DFT results

uncovered (110) face of tungsten, surface W atom (bonded to 10 W, and to N of the adsorbate; 0.2 Å above the adsorbate-free surface's top heavy atom; one of 3 alike) beside intact adsorbed Hf(NMe2)4, coverage = 0.88/nm2 by r2SCAN ΔSCF on r2SCAN+rVV10 geometries (remark: its lab check passed, but had no case like this; at best metastable, as a reacted form is lower) -> tungsten 4f7/2 electron binding energy below the Fermi level after calibration against a single experimental peak 31.26 eV, W 4f7/2 CLS relative to the substrate component -0.13 eV, initial-state contribution to the substrate-referenced tungsten 4f7/2 binding-energy shift 0.01 eV, W 4f7/2 final-state shift vs. the substrate line -0.14 eV
Cl-terminated Ge(100)-(2×1), one Cl per dimer atom, etch step Cl2(g) → Cl (on its neighbour Ge) + Cl (on the site's own Ge), with the surface's Ge-Ge (the named bond) parted (the first reaction of Cl2 near the Ge-Ge back bond of (*Ge)2GeCl2; once the site has reacted with 1 Cl2), simulation cell with a 1.28 nm² cross-section parallel to the surface by rev-vdW-DF2//r2SCAN+rVV10 (remark: r2SCAN+rVV10 missed its lab check on barriers; another bond may react more easily; includes the strain of a crowded layer) -> intrinsic barrier from the adsorbed state 0.32 eV, E_TS relative to the separated reactants 0.13 eV, energy barrier for the back reaction 2.14 eV, overall barrier (largest rise from any state to a later one) 0.32 eV
TiSi [Pnma], O migration by the interstitial mechanism, in the slowest direction, along [001] by PBEsol + harmonic transition-state theory on rescaled r2SCAN geometries and vibrations (remark: not checked against measurements; most of the impurity would be trapped at vacancies, so a measured diffusivity would be lower) -> log₁₀[D(100 °C)/(m² s⁻¹)] -25.0, log₁₀[D(400 °C)/(m² s⁻¹)] -16.7, log₁₀[D(800 °C)/(m² s⁻¹)] -12.9, diffusion E_a (local Arrhenius slope, 400 °C) 1.37 eV, log10 of the diffusion pre-exponential factor D_0 (m²/s) at 400 °C -6.4
hydrogen-passivated silicon (110) surface, reaction Si2H6(g) + H* → Si2H5* + H2(g) (exchange with a surface group; the molecule's Si atom gives one of its own H atoms to the leaving group, and takes the surface's) at a surface Si atom, cell cross-section 1.25 nm² parallel to the surface by r2SCAN+rVV10 -> formed Si-Si bond length in the final state (FS) 2.36 Å, d_Si-H (new bond, final state) 1.48 Å
CH3C(N)NH2* dissociation to CH3C(N)NH* + H* at the (0001) surface of cobalt by RPBE//rev-vdW-DF2 -> transition-state energy relative to the adsorbed reactant 1.31 eV
amorphous InGaZnO4, O atom (bonded to 1 In and 2 Ga; to 1 In and 3 Ga without the defect; 1.86 Å from the defect) at an O vacancy holding one H (charge +1; as H on metal; the missing O was bonded to 2 Ga and 1 Zn; nearest metals Zn at 2.2 Å, Ga at 2.2 Å, Ga at 2.4 Å, Zn at 2.8 Å and Ga at 3.2 Å) by r²SCAN (remark: not checked against measurements; a learned potential made the glass; without the cell's charged background, about 0.2 eV higher per unit of positive charge; with the core hole its sign may differ) -> O 1s BE shift (initial state only) vs. mean O BE of the defect-free film 0.16 eV, ΔE_B(O 1s, initial state) with respect to the same site in the defect-free cell 0.42 eV
an isolated pair of neutral Si and Pt atoms, lowest electronic state found by scalar-relativistic r2SCAN -> excitation energy from the lowest to the next electron configuration found at 0.3 Å 0.61 eV, excitation energy from the lowest to the next electron configuration found at 0.35 Å 0.48 eV, excitation energy from the lowest to the next electron configuration found at 0.6 Å 0.52 eV, excitation energy from the lowest to the next electron configuration found at 0.7 Å 0.51 eV, excitation energy from the lowest to the next electron configuration found at 0.8 Å 0.37 eV, excitation energy from the lowest to the next electron configuration found at 0.9 Å 0.87 eV
hexagonal GaN, complex of the N self-interstitial and H at an interstitial site (N(i)–H(i)), in the q = 0 charge state by r²SCAN -> q_Bader(N) for one atom 3.3 Å from the defect center -1.61 e, average Bader charge of 2 N atoms 3.5 Å from the defect center -1.61 e, q_Bader(N) for one atom 3.7 Å from the defect center -1.62 e, q_Bader(N) for one atom 4.0 Å from the defect center -1.61 e, q_Bader(N) for one atom 4.3 Å from the defect center -1.62 e
Mo self-diffusion along the coincidence interface of Mo(110) with bcc Ta(110), 9:8 coincidence cell, rotation angle 19.5°, Ta strained by 1.1% and 1.1% by GGA-PBEsol (remark: the same calculation in r2SCAN missed its lab check; an idealized interface; metastable, as the host can rebuild around the defect; the defect probably lies lower away from the interface; an atom of the conductor has entered the other material) -> E_m(Mo_i) along [-111], self-interstitial 0.20 eV, E_m(Mo_i) along [1-12], self-interstitial 0.20 eV
EI fragmentation YCl3(NH3) + e⁻ → [NH3]⁺ + YCl3 + 2e⁻ (gas phase) by B2GP-PLYP-D3(BJ)//ωB97X-D3(BJ) (remark: not checked against measurements) -> thermochemical onset at 0 K 11.57 eV
alpha-MoTe2, Cu at an interstitial site (Cu(i)), chemical potentials referenced to the elemental phases by rev-vdW-DF2 with HSE06 band edges (remark: a lower state may be missing; not checked against measurements) -> defect formation energy E^f for a mid-gap Fermi level 1.00 eV, stable charge state q at midgap E_F 1 e
Cu3Sn [P63/mmc], r2SCAN structure by r2SCAN + Boltzmann transport with a constant mean free path (remark: this method missed its lab check) -> apparent carrier conc. n_Hall at 295 K (from magnitude of avg. R_H) 3.87 ×10²² cm⁻³, μ_H(295 K) per nm of mean free path 1.63 cm² V⁻¹ s⁻¹
aqueous OH⁻ etch step that breaks the In-N bond of [In(OH)3-NH2]⁻ (model cluster for InN in caustic solution), hydrolysis in 1 M etchant with 3 extra explicit solvent waters by DLPNO-CCSD(T)/CBS//B3LYP-D4 plus ωB97M-V/SMD solvation (remark: this method missed its lab check; the change with temperature is unreliable; continuum solvation is poor at so high a charge; the metal has fewer neighbors than in many solids, so may react far more easily than its film; the metal may hold too few waters; ωB97M-V's barriers on metals are below measured ones) -> common logarithm of the transition-state theory (TST) rate per bond per second in 1 molar etchant at 80 °C 9.9
an isolated pair of neutral Cl and Fe atoms, lowest electronic state found, relative to the separate atoms by scalar-relativistic LDA (remark: not checked against measurements) -> energy relative to the separated atoms at R = 0.5 Å 854.5 eV, energy relative to the separated atoms at R = 0.6 Å 493.9 eV, energy relative to the separated atoms at R = 0.7 Å 278.4 eV, energy relative to the separated atoms at R = 0.8 Å 155.9 eV, energy relative to the separated atoms at R = 0.9 Å 91.40 eV, energy relative to the separated atoms at R = 1 Å 56.36 eV
uncovered (111) face of aluminum, Ru atom (in C8H10O2Ru; bonded to 6 C, and to 3 Al of the surface) of the adsorbed product of the step Ru(dmbd)(CO)3 → Ru(dmbd)(CO)2* + CO* (dmbd = 2,3-dimethylbutadiene), coverage = 0.91/nm2 by r2SCAN+rVV10 (remark: the product may have lower forms) -> min. Ru-C bond distance 1.89 Å, length of the longest ruthenium–carbon bond 2.31 Å, length of the shortest bond from ruthenium to surface aluminum 2.82 Å, longest Ru–Al bond length to the surface 2.88 Å, height above the topmost non-hydrogen atom of the adsorbate-free surface 2.5 Å
pair of neutral Fe and Br atoms in vacuum, pair energy minus the sum of the isolated-atom energies, lowest state found by scalar-relativistic ωB97M-V (remark: not checked against measurements) -> energy relative to the separated atoms at R = 2 Å -2.492 eV
gas-phase dissociative electron attachment e⁻ + Ni(OMe) → Ni⁻ + OCH3 by r2SCAN-D4//ωB97X-D3(BJ) (remark: not checked against measurements) -> thermochemical onset at 0 K 1.79 eV
amorphous SiO2 surface with an OH density of 4.1 nm⁻², reaction [C7H17NO2Si]H* + HfCl4 → [C7H17NO2Si]HfCl3* + HCl at a full inhibitor layer of (3-aminopropyl)triethoxysilane (bound by APTES + H* → SiC7H18NO2* + C2H6O; 1.4 per nm²), less one molecule per cell,, in-plane cell area 1.45 nm², pressure of the gas 10 Pa by transition-state theory on ωB97M-V//r2SCAN+rVV10 (remark: not checked against measurements; no saddle was found; one patch of a glass that a learned potential made; the products lie above the transition state; the slab has a lower form; with estimated vibrations) -> log10 of net reaction events per site per second at 150 °C, disregarding competing reactions -14.9, log10 of net reaction events per site per second at 250 °C, disregarding competing reactions -9.6, log10 of net reaction events per site per second at 350 °C, disregarding competing reactions -6.0
monoclinic Hf0.5Zr0.5O2, space group P21/c, with Ti substituted on 18.8% of the cation sublattice, cell and ions relaxed to zero stress, single Hf13Zr13Ti6O64 SQS cell by r²SCAN -> ⟨ε^S⟩, static relative permittivity 21.9, lowest eigenvalue of the clamped static dielectric tensor 16.9, intermediate principal static dielectric constant (strain-clamped) 22.4, greatest principal value of the static relative permittivity tensor at zero strain change 26.6
CH3CH2CHC* dissociation to CH3CHCHC* + H* at the (10-11) surface of ruthenium by r2SCAN+rVV10//rev-vdW-DF2 (remark: the same calculation in rev-vdW-DF2 missed its lab check) -> transition-state energy relative to the adsorbed reactant 0.16 eV
cleavage of the SnClI2–I bond in gas-phase SnClI3 by PBE0-D3(BJ)//ωB97X-D3(BJ) (remark: not checked against measurements) -> bond dissociation energy at 0 K 2.30 eV
amorphous Si3N4 with surface densities of 4.3 NH2 and 4.3 NH per nm², reaction MoF6 → MoF5* + F* at a full inhibitor layer of acetic acid (bound by AcOH + NH2* → C2H3O2* + NH3; 4.3 per nm²), in-plane cell area 1.16 nm², pressure of the gas 10 Pa by transition-state theory on r2SCAN+rVV10 (remark: not checked against measurements; from a constrained structure, not a true saddle; its edge-sharing tetrahedra may be unusually reactive; one patch of a glass that a learned potential made; the product can fall back, so it assumes a further step that takes 1 s; the slab has a lower form; with estimated vibrations) -> log10 of net reaction events per site per second at 250 °C, disregarding competing reactions -3.2, log10 of net reaction events per site per second at 400 °C, disregarding competing reactions -5.5, log10 of net reaction events per site per second at 550 °C, disregarding competing reactions -7.0
fluorite-type CoSi2 [Fm-3m], substitutional Nb on the Co site (NbCo) by GGA-PBEsol (remark: not checked against measurements) -> formation energy change ΔE_form for a -1.5% hydrostatic change in cell volume 228 meV, formation energy change ΔE_form for a +1.5% hydrostatic change in cell volume -222 meV, ΔE_f at -2% biaxial strain in the (001) plane, lowest-energy defect orientation -25 meV, ΔE_f at +2% biaxial strain in the (001) plane, lowest-energy defect orientation -726 meV, formation enthalpy change with uniaxial loading along [100] to -1% strain, for the preferred defect orientation -127 meV, formation enthalpy change with uniaxial loading along [100] to +1% strain, for the preferred defect orientation -115 meV
wurtzite Al0.75Sc0.25N alloyed with In at 16.7% of the cation sites, cell and ions relaxed to zero stress, single Al28Sc12In8N48 SQS cell by r2SCAN+rVV10 (remark: this method missed its lab check) -> k_t² 12.5 %
Al-doped tetragonal (P42/nmc) HfO2 with Al on 12.5% of cation sites and compensating vacancies on 3.12% of O sites, in-plane lattice fixed to the polar phase's (001) plane at +2% biaxial strain, most stable orientation of this phase, one Hf28Al4O62 special quasirandom structure by r2SCAN+rVV10 (remark: not checked against measurements; the tetragonal cell is distorted, and is tetragonal only on average) -> direction-averaged optical permittivity 4.43
O_i in a-In-Ga-Zn-O (In:Ga:Zn = 1:3:2), E_F = E_CBM, μ_O = ½E(O2), peroxide site, bond lengths at q = 0: O(1)–Ga 1.92 Å, O(1)–Zn 2.12 Å, O(2)–Ga 1.89 Å, O(2)–Zn 2.00 Å by HISS (remark: a learned potential made the glass; not checked against measurements, and a related check on crystals missed; a single hole may be bound too weakly; one site in one model) -> ΔE_f (charge -1) -0.18 eV
wurtzite AlN alloyed with Sc at 8.33% of the cation sites, (0001) thin film under +1% biaxial strain, one quasirandom Al44Sc4N48 supercell by DFT-LDA (remark: the same calculation in r2SCAN+rVV10 missed its lab check) -> in-plane optical dielectric constant (perpendicular to c) 4.70, ε_∞,∥ 4.93
stepped 4H-SiC(000-1) surface with bilayer steps, H-terminated except at the reaction site, reaction SiCl3CH3(g) → SiCl2CH3* + Cl* (dissociative adsorption; SiCl2CH3 goes to the C atom and Cl to the Si atom) at an atom of a step's edge and a top atom bonded to it (bare Si and bare C), cell cross-section 2.62 nm² parallel to the surface by HSE06-D3(BJ)//r2SCAN+rVV10 (remark: not checked against measurements) -> precursor-state adsorption energy before reaction (negative = bound) -0.71 eV, reaction energy relative to the separated reactants -3.58 eV
non-crystalline Ga-Zn oxide of metal composition Ga:Zn = 5:1, O atom (bonded to 3 Ga at 1.85 to 1.96 Å), pristine, quenched model 2 by r2SCAN with semicore states (remark: such values missed their lab check; a learned potential made the glass) -> C_Q(¹⁷O) 5.67 MHz
H2O adsorbed on bare zinc-blende ZnS(110), coverage 0.82 per nm², intact by r2SCAN+rVV10 (remark: this method missed its lab check) -> adsorption energy, defined as E(adsorbate/surface) − E(surface) − E(free adsorbate) -0.98 eV
gas-phase dissociative ionization e⁻ + Pt(CO)2(SMe2) → Pt(CO)(SMe2) + CO⁺ + 2 e⁻ by r2SCAN-D4//ωB97X-D3(BJ) (remark: not checked against measurements) -> thermochemical onset at 0 K 15.00 eV
gas-phase reaction Al(CH3CH(CH2)CH3)Cl2 → AlHCl2 + CH3C(CH2)CH3 by ωB97M-V//PBE0-D3(BJ) (remark: this method missed its lab check) -> molar enthalpy of reaction at 298 K 114.5 kJ/mol